r²SCAN+rVV10 predicts that NiCu2Si [I4/mmm] has an energy of formation of -0.2 eV/atom. vdW-DF3-opt2 gives As3PSe6 [Pm, monoclinic] a calculated band gap of 0.2 eV. rVV10 predicts that LiH4WNS4 [I-4, tetragonal] has a volume of 17 Å³/atom. HSE06 predicts that Rb2NaInF6 [I4/m, tetragonal] ((110) biaxial strain, ε_∥ = +3.6%, ε_⊥ = 0) has a calculated band gap of 7.5 eV.